Task: estimate the HSE06 hybrid DFT result for the Na_Sb defect in Sb2SnTe4 in R-3m, No. 166 (1 in 8) (remark: doubtful: it includes the strain energy of another functional's geometry).
Answer: substitution energy -0.83 eV